First-principles data

ordered Cd₀.₅Hg₀.₅Te (P-4m2) (+1% uniaxial strain along [100]) was studied in DFT (PBEsol), where its lowest q = 0 optical phonon frequency ν_opt (minus sign if imaginary) equals 24.77 cm-1.

Within PET-MAD-S 1.6+D3(BJ) (machine-learned potential), ordered Mg₀.₂₅Cd₀.₂₅Zn₀.₅Se (Pm) is found to have a lowest q = 0 optical phonon frequency ν_opt (minus sign if imaginary) of 39.73 cm-1.

Within r2SCAN meta-GGA, NbWAl₆ (P4/mmm) (at 4 GPa) is found to have a lowest q = 0 optical phonon frequency ν_opt (minus sign if imaginary) of 131.1 cm-1.

Within PET-OMat-S (machine-learned potential), Ta5NbN6 (Cm) is found to have a lowest q = 0 optical phonon frequency ν_opt (minus sign if imaginary) of 155.2 cm-1.

Within DFT (PBEsol), ordered Sn₀.₂₅Si₀.₇₅C (P-43m) (-0.5% uniaxial strain along [111]) is found to have a lowest q = 0 optical phonon frequency ν_opt (minus sign if imaginary) of 217.4 cm-1.

CaF2 (P42/mnm) (+3.6% biaxial strain in the (001) plane, other dimensions held) was studied in DFT (PBE), where its lowest q = 0 optical phonon frequency ν_opt (minus sign if imaginary) equals 89.90 cm-1, its average electronic part of the relative permittivity equals 2.031, its directionally averaged long-wavelength refractive index equals 1.425 and its refractive index difference n_e − n_o equals 0.034. Experimentally, CaF2 (Fm-3m) has a size of the birefringence of 0.0025 (evaporated film, from columnar microstructure, optic axis normal to film). Experimentally, unstrained CaF2 (Fm-3m) has an electronic permittivity of 2.06 and a refractive index of 1.431 (at 800 nm).

Within PET-OMAD-S (machine-learned potential), ordered Ta₀.₅Nb₀.₅Sb (Pc) is found to have a lowest q = 0 optical phonon frequency ν_opt (minus sign if imaginary) of 70.05 cm-1.

Ca₃AsSb (Pm-3m) was studied in PET-OMat-S (machine-learned potential), where its lowest q = 0 optical phonon frequency ν_opt (minus sign if imaginary) equals -60.65 cm-1.